{"formula": "manganese aluminum", "sg": "Pm-3m", "xc": "HISS", "calculated energy band gap [eV]": 0.0}
{"formula": "Ba3 Bi2", "sg": "R-3", "case": "constrained to the Sr3Bi2 lattice", "xc": "HISS+SOC", "remark": "doubtful: the gap is so narrow that the bands may be crossed or inverted", "calculated minimum vertical band gap [eV]": 0.096}